Calculated properties

CoPt₇ [Fm3̄m] by PBEsol+SOC (remark: doubtful: it includes the strain energy of another functional's geometry) -> ΔE_mix vs. Fm3̄m Co and Fm3̄m Pt -10.35 meV atom⁻¹